Calculated properties

Holes in ZnInPS (R3m) was studied in HSE06 + spin-orbit coupling, where its 300 K Seebeck coefficient when doped to 1e+18 carriers per cubic centimeter equals 443 uV/K, its 300 K Seebeck coefficient when doped to 1e+19 carriers per cubic centimeter equals 259 uV/K, its 300 K Seebeck coefficient when doped to 1e+20 carriers per cubic centimeter equals 130 uV/K and its 300 K Seebeck coefficient when doped to 1e+21 carriers per cubic centimeter equals 38 uV/K.
Within HSE06 + spin-orbit coupling, CB electrons in orthorhombic CoAsS (Pmn2$_1$) is found to have a 300 K Seebeck coefficient when doped to 1e+18 carriers per cubic centimeter of -478 uV/K, a 300 K Seebeck coefficient when doped to 1e+19 carriers per cubic centimeter of -289 uV/K, a 300 K Seebeck coefficient when doped to 1e+20 carriers per cubic centimeter of -146 uV/K and a 300 K Seebeck coefficient when doped to 1e+21 carriers per cubic centimeter of -71 uV/K.
CB electrons in tetragonal BaCaSi (P4/nmm) was studied in r2SCAN + spin-orbit coupling (remark: The undoped crystal's own electrons and holes change the coefficient by 10 μV/K or more up to 10¹⁸ per cm³ at 300 K, up to 10¹⁹ at 600 K and up to 10¹⁹ at 900 K, and the second set's often at heavier doping and lower temperature too. Those values hang on the gap, and on giving electrons and holes the same relaxation time. r2SCAN usually makes a gap too narrow. HSE06 gives these bands a gap of 0.44 eV), where its 300 K Seebeck coefficient when doped to 1e+18 carriers per cubic centimeter equals -294 uV/K, its 300 K Seebeck coefficient when doped to 1e+19 carriers per cubic centimeter equals -136 uV/K and its 300 K Seebeck coefficient when doped to 1e+20 carriers per cubic centimeter equals -48 uV/K.
Within r2SCAN + spin-orbit coupling, electrons in BaCu2SnSe4 (Ama2) (remark: The undoped crystal's own electrons and holes change the coefficient by 10 μV/K or more up to 10¹⁸ per cm³ at 900 K, and the second set's often at heavier doping and lower temperature too. Those values hang on the gap, and on giving electrons and holes the same relaxation time. r2SCAN usually makes a gap too narrow. HSE06 gives these bands a gap of 1.50 eV) is found to have a 300 K Seebeck coefficient when doped to 1e+18 carriers per cubic centimeter of -295 uV/K, a 300 K Seebeck coefficient when doped to 1e+19 carriers per cubic centimeter of -132 uV/K, a 300 K Seebeck coefficient when doped to 1e+20 carriers per cubic centimeter of -93 uV/K and a 300 K Seebeck coefficient when doped to 1e+21 carriers per cubic centimeter of -27 uV/K.
Within HSE06 + spin-orbit coupling, electrons in SrZrO3 (Imma) is found to have a 300 K Seebeck coefficient when doped to 1e+18 carriers per cubic centimeter of -466 uV/K, a 300 K Seebeck coefficient when doped to 1e+19 carriers per cubic centimeter of -272 uV/K, a 300 K Seebeck coefficient when doped to 1e+20 carriers per cubic centimeter of -106 uV/K and a 300 K Seebeck coefficient when doped to 1e+21 carriers per cubic centimeter of -48 uV/K.
Within HSE06 + spin-orbit coupling, CB electrons in tetragonal AlSnSe$_2$ (I4/mcm) is found to have a 300 K Seebeck coefficient when doped to 1e+18 carriers per cubic centimeter of -3 uV/K, a 300 K Seebeck coefficient when doped to 1e+19 carriers per cubic centimeter of -3 uV/K, a 300 K Seebeck coefficient when doped to 1e+20 carriers per cubic centimeter of -2 uV/K and a 300 K Seebeck coefficient when doped to 1e+21 carriers per cubic centimeter of -2 uV/K.
Within r2SCAN + spin-orbit coupling, holes in RbAuF6 (R-3) (remark: The holes are so heavy that they may hop rather than move in bands, which the calculation assumes) is found to have a 300 K Seebeck coefficient when doped to 1e+18 carriers per cubic centimeter of 847 uV/K, a 300 K Seebeck coefficient when doped to 1e+19 carriers per cubic centimeter of 649 uV/K, a 300 K Seebeck coefficient when doped to 1e+20 carriers per cubic centimeter of 450 uV/K and a 300 K Seebeck coefficient when doped to 1e+21 carriers per cubic centimeter of 249 uV/K.
Hole transport in monoclinic Al$_3$AsTe$_3$ (Cm) was studied in HSE06 + spin-orbit coupling, where its 300 K Seebeck coefficient when doped to 1e+18 carriers per cubic centimeter equals 545 uV/K, its 300 K Seebeck coefficient when doped to 1e+19 carriers per cubic centimeter equals 349 uV/K, its 300 K Seebeck coefficient when doped to 1e+20 carriers per cubic centimeter equals 163 uV/K and its 300 K Seebeck coefficient when doped to 1e+21 carriers per cubic centimeter equals 29 uV/K.